First-principles data

AgPd4Se8 (F-43m, #216) by DFT (r2SCAN) -> CIELAB lightness L* 77, redness (a*) 0.00, CIELAB yellow-blue coordinate b* 2, CIE 1976 a,b chroma 2